Calculated properties

crystal & space group & system & method & remark & result & expt. \\
\hline
rhombohedral Cl$_3$Cr & R$\bar{3}$ & Co at the Cr position (CoCr), 1 of 8 replaced & rVV10 & - & unit-cell parameter a 5.962 Å; c 17.13 Å; mean distance between the dopant and its 6 nearest neighbours 2.286 Å; relative change in mean atomic volume -0.976 % & - \\
BaCd$_2$Sb$_2$ & P$\bar{3}$m1 & (10$\bar{1}$1) slab, 7.3 Å slab & DFT (PBEsol) & - & VBM depth below vacuum 3.78 eV & - \\
wurtzite BN & - & (11$\bar{2}$0) slab, 7.7 Å slab & HSEsol & - & electron affinity χ 2.20 eV & BN (cubic, F-43m): electron affinity = -0.3 eV \\
Sr2HfTiO6 & Fm-3m & - & SevenNet-0 (machine-learned potential) & - & shear modulus (VRH average) 94.21 GPa; polycrystalline Young's modulus (Hill) 238.2 GPa; VRH Poisson's ratio 0.265; v$_L$ (polycrystal) 6.851 km/s; transverse elastic wave velocity in the polycrystal 3.877 km/s; Θ$_D$ (elastic) 543.4 K & - \\
BiGe$_2$Sb$_3$Te$_8$ & Pm & neutral Cu in an interstitial position (Cu$_\text{i}$), 28-site supercell, all Δμ = 0 relative to the elemental phases & MS2 & doubtful: it includes the strain energy of another functional's geometry & formation enthalpy 0.44 eV & - \\
Cd4SnSiO8 & P2/m & - & DFT (PBEsol) & - & average distance d$_{avg}$ from Sn to the 6 nearest atoms 2.076 Å; average distance d$_{avg}$ from Si to the 6 nearest atoms 1.883 Å & - \\
Cd$_3$I$_8$Mg & - & two-dimensional crystal & PET-OMAD-S (machine-learned potential) & - & E$_{form}$ -0.84 eV per atom & - \\
HfO$_4$W & P4/mmm & (101) slab, 5.7 Å slab & DFT (PBE) & doubtful: it includes the strain energy of another functional's geometry & surface formation energy 0.89 J/m2 & - \\
Sc2Pt3Si2 & - & (010) film, about 9 Å thick, with Lu for the outermost Sc & DFT (PBE) & - & workfunction 3.36 eV & - \\
CdSSeZn & P3m1 & - & PET-OMat-S (machine-learned potential) & - & E$_{form}$ -0.64 eV per atom & - \\
B$_4$NbTi & P$\bar{3}$m1 & neutral Nb-on-Ti antisite defect (NbTi), 54-site supercell, all Δμ = 0 relative to the elemental phases & DFT (r2SCAN) & - & formation enthalpy 1.18 eV & - \\
As$_5$In$_6$Sb & Pm & Si at the As position (SiAs) (site 4 of 5), 1 of 10 replaced & PET-MAD-S 1.6 (machine-learned potential) & - & energy of substitution 1.49 eV & - \\
Mo$_2$Se$_3$Te & P3m1 & neutral Cu in an interstitial position (Cu$_\text{i}$), 24-site supercell, all Δμ = 0 relative to the elemental phases & PET-OMat-S+D3(BJ) (machine-learned potential) & - & formation enthalpy 1.37 eV & - \\
Fe$_4$GeO$_8$Si & F$\bar{4}$3m & - & DFT-LDA & - & E$_{form}$ -1.75 eV per atom & - \\
Co$_3$GaHfTa & P$\bar{6}$m2 & - & DFT (r2SCAN) & doubtful: it includes the strain energy of another functional's geometry & E$_{form}$ -0.26 eV per atom & - \\
SSn$_2$Te & Cm & (010) slab, 4.3 Å slab & DFT-LDA & - & electron affinity χ 3.76 eV & - \\
Pt$_2$S$_2$Se$_4$Ti & Cm & two-dimensional crystal, number of layers: 1 & rev-vdW-DF2 & doubtful: it includes the strain energy of another functional's geometry & E$_{form}$ -0.58 eV per atom & - \\
Ge$_3$PbSe$_8$Sn$_4$ & - & two-dimensional crystal & DFT-LDA & doubtful & electron affinity χ 3.66 eV & - \\
CdMg$_2$O$_4$Zn & Cm & neutral missing Zn atom (VZn) (site 1 of 2), 32 atoms/cell & DFT (PBE) & - & total magnetic moment per cell 1.943 Bohr magnetons; largest single-site spin moment (m$_{max}$) 0.294 Bohr magnetons & - \\
NbS$_4$Se$_2$Sn$_2$ & P3m1 & Sb at the Se position (SbSe) (next to 3 Sn), 1 of 8 replaced & PBE+D3(BJ) & - & unit-cell parameter a 3.595 Å; c 17.77 Å; mean distance between the dopant and its 3 nearest neighbours 2.927 Å; relative change in mean atomic volume 0.432 % & - \\
InN$_2$Sc & R$\bar{3}$m & (11$\bar{2}$0) slab, 4.9 Å slab & DFT-LDA & doubtful: it includes the strain energy of another functional's geometry & surface formation energy 2.55 J/m2 & - \\
K5Cl3Br2 & Immm & (100) surface, 9.0 Å film & DFT (PBE) & - & electron affinity χ 0.94 eV & - \\
zinc-blende CGe & F$\bar{4}$3m & - & DFT (PBE) & - & shear modulus (VRH average) 146.2 GPa; polycrystalline Young's modulus (Hill) 344.0 GPa; alloy formation energy referenced to the Fd$\bar{3}$m phases of germanium and carbon 377.8 meV atom⁻¹; v$_L$ (polycrystal) 8.068 km/s; transverse elastic wave velocity in the polycrystal 5.059 km/s; Θ$_D$ (elastic) 718.5 K & - \\
SSeSn$_2$ & P2$_1$/m & two-dimensional crystal, 2-layer slab & LAK & - & electron affinity χ 3.20 eV & - \\
B$_6$P & R$\bar{3}$m & - & DFT (PBEsol) & - & E$_{form}$ -0.29 eV per atom & formation enthalpy = -129.7 kJ/mol, or -0.19204 eV/atom (298 K, from white phosphorus; uncertainty up to 25 kcal/mol; assumed Debye temperature used, vapour equilibrium) \\
Hf$_2$Se$_6$Zr & - & two-dimensional crystal & DFT (r2SCAN) & - & VBM depth below vacuum 5.79 eV & - \\
Hg$_5$S$_4$Te & I$\bar{4}$m2 & P at the Te position (PTe), 1 of 5 replaced & DFT (PBEsol) & - & energy of substitution 0.80 eV & - \\
HfTiO4 & P21212 & (010) surface, 10.1 Å film & rSCAN & doubtful: it includes the strain energy of another functional's geometry & surface formation energy 1.42 J/m2 & - \\
Ge$_3$Hf$_2$N$_8$Sn & Pm & - & PET-MAD-S 1.6 (machine-learned potential) & - & shear modulus (VRH average) 37.67 GPa; polycrystalline Young's modulus (Hill) 101.0 GPa; maximum zone-centre vibrational frequency of the computational cell 888.5 cm⁻¹; VRH Poisson's ratio 0.340; v$_L$ (polycrystal) 4.855 km/s; transverse elastic wave velocity in the polycrystal 2.390 km/s & - \\
KRbHg7 & P3m1 & - & optB86b-vdW & - & E$_{form}$ -0.24 eV per atom & - \\
NbSSeTaTe$_2$ & - & two-dimensional crystal & hybrid DFT (HSE06) & doubtful: the step to a band edge, which was taken from another method's bands, may not hold here & calculated band gap E$_g$ 0.00 eV & - \\
chalcopyrite CuGaSe$_2$ & I$\bar{4}$2d & (110) slab, 8.0 Å slab & DFT (r2SCAN) & - & electron affinity χ 4.08 eV & CuGaSe2 (I-42d): electron affinity = 4 eV \\